Computed values

Calculations on triclinic GaAuTe2 (P1) (biaxially strained by -0.5% in the (001) plane) with rVV10 yield a lowest zone-center optical phonon frequency (negative if imaginary) of 24.31 cm-1.